First-principles data

Formula; Case; Theory; Quadrupole coupling eQVzz/h of ²⁷Al [MHz]; Field-gradient asymmetry η; Net spin on the atom (in its Voronoi cell) [electrons]; Net s spin on the atom (in its PAW sphere) [electrons]; Net p spin on the atom (in its PAW sphere) [electrons]; Net d spin on the atom (in its PAW sphere) [electrons]
w-AlN; Zn_Al, charge +1, spin 1, about Cs symmetry, nucleus: Al with 4 N at 1.87 to 1.93 Å, 1.93 Å from the atom with the most spin; HSE06; 6.89; 0.01; 0.000; -0.002; -0.002; 0.004